{"compound": "monoclinic ZnN2F2", "space_group": "C2/m", "method": "DSH", "calculated largest energy gap near the Fermi level [eV]": 11.52, "calculated energy gap between occupied and unoccupied states [eV]": 11.52}
{"compound": "orthorhombic HgMg3S4", "space_group": "Pmn2_1", "method": "HISS", "calculated largest energy gap near the Fermi level [eV]": 3.702, "calculated energy gap between occupied and unoccupied states [eV]": 3.702}
{"compound": "Ga3Al2P2As3", "space_group": "C2", "method": "r²SCAN", "calculated largest energy gap near the Fermi level [eV]": 1.781, "calculated energy gap between occupied and unoccupied states [eV]": 1.781}
{"compound": "Mo2S2SeTe", "space_group": "R3m", "method": "HSE06", "calculated largest energy gap near the Fermi level [eV]": 0.859, "calculated energy gap between occupied and unoccupied states [eV]": 0.859}
{"compound": "GaAl2Sb3", "space_group": "P2", "method": "HSE06", "calculated largest energy gap near the Fermi level [eV]": 1.298, "calculated energy gap between occupied and unoccupied states [eV]": 1.298}
{"compound": "SnGeS2Se2", "space_group": "P21/m", "system": "Ga substituting for Sn, 1 in 4", "method": "HSE06", "remark": "doubtful: the moment doesn't fit the electron count, so bands are partly filled on this k-mesh", "calculated largest energy gap near the Fermi level [eV]": 0.428, "calculated energy gap between occupied and unoccupied states [eV]": 0.000, "M_tot per cell [μ_B]": 0.500, "maximum local spin moment [μ_B]": 0.156}
{"compound": "rutile GeO2", "space_group": "P42/mnm", "system": "Nb substituting for Ge, 1 in 16", "method": "LDA", "calculated largest energy gap near the Fermi level [eV]": 1.857, "calculated energy gap between occupied and unoccupied states [eV]": 0.000, "measured": "undoped GeO2 (rutile, P42/mnm): band gap 4.68 eV"}
{"compound": "trigonal CaH2O2", "space_group": "P-3m1", "system": "neutral Ca_i, cell size N_atoms = 45", "method": "HSE06+D3(BJ)", "calculated largest energy gap near the Fermi level [eV]": 5.012, "calculated energy gap between occupied and unoccupied states [eV]": 1.187}
{"compound": "triclinic Cd6SeTe5", "space_group": "P1", "method": "rev-vdW-DF2", "calculated largest energy gap near the Fermi level [eV]": 0.387, "calculated energy gap between occupied and unoccupied states [eV]": 0.387}
{"compound": "cubic InNiZrLi", "space_group": "F-43m", "system": "Cu_Ni, site fraction 1/8", "method": "HSE06", "calculated largest energy gap near the Fermi level [eV]": 0.618, "calculated energy gap between occupied and unoccupied states [eV]": 0.000}
{"compound": "monoclinic Lu2O3", "system": "P_O (site 2 of 5), site fraction 1/18", "method": "HSE06", "calculated largest energy gap near the Fermi level [eV]": 1.877, "calculated energy gap between occupied and unoccupied states [eV]": 1.877, "M_tot per cell [μ_B]": 1, "maximum local spin moment [μ_B]": 0.365, "measured": "undoped Lu2O3 (cubic, Ia-3): band gap 5.8 eV"}
{"compound": "trigonal InYSe3", "space_group": "P3m1", "method": "HSE06+D3(BJ)", "calculated largest energy gap near the Fermi level [eV]": 1.556, "calculated energy gap between occupied and unoccupied states [eV]": 1.556}